DFT results

At the DFT-HSE06 level, WPt5 (P-62m) shows a lowest optical phonon at the zone centre (negative if imaginary) of 68.24 cm⁻¹.